Simulation summary

Q: What does HSE give for (V_O + H) near the interface of polar-oriented GaN with overlying SiO$_2$ (2.5 Å from the Ga-face GaN (0001) interface (interface 1) into the amorphous SiO$_2$) (remark: one site in one model; a metastable level; the passivant doesn't stay bonded at the defect; this method missed its lab check)?
A: The +2/+1 trap level above the GaN valence band edge is 0.31 eV, the +1/0 trap level above the GaN valence band edge is 3.19 eV and the 0/-1 trap level above the GaN valence band edge is 2.05 eV.